## RbAgO<sub>2</sub> (space group C2/c, No. 15), (100) surface plane, 16.3 Å film
r2SCAN+D3(BJ) results
IP: 5.34 eV

## Ca2Al2O5 (space group Ima2), Ti substituting for Ca, 1 in 8
PET-OMat-S (machine-learned potential) results
substitution energy: 2.83 eV

## SrYCuSe3 (space group Cmcm), Pd substituting for Cu, 16.7% Pd
DFT (r2SCAN) results
unit-cell parameter a: 4.079 Å
cell length b: 13.64 Å
unit-cell parameter c: 10.59 Å
mean dopant-site bond length (CN = 4): 2.593 Å
ΔV/V (per-atom volumes): 0.186 %

## Hf<sub>2</sub>ZrTaSe<sub>8</sub> (space group Pm, No. 6), 2D slab, 1 layer
vdW-DF2 results
mean density of states in a window of roughly ±0.2 eV centred on E<sub>F</sub>: 0.332 states/eV per atom

## Nb<sub>2</sub>VMo (space group F-43m, No. 216), (110) surface plane, 4.5 Å film
HSEsol results
remark: doubtful: it includes the strain energy of another functional's geometry
E<sub>surf</sub>: 2.67 J/m2

## RhIr<sub>3</sub> (space group Fmmm, No. 69)
r2SCAN+SOC results
atomic volume: 14.1 Å3/atom

## Sr<sub>2</sub>LaFe<sub>3</sub>O<sub>9</sub> (space group P-3m1, No. 164)
DFT (r2SCAN) results
atomic volume: 11.4 Å3/atom

## NaRaIrH<sub>6</sub> (space group F-43m, No. 216)
HLE17 results
remark: doubtful
direction-averaged hole mass m<sub>h</sub> (harmonic mean): 7.875 mₑ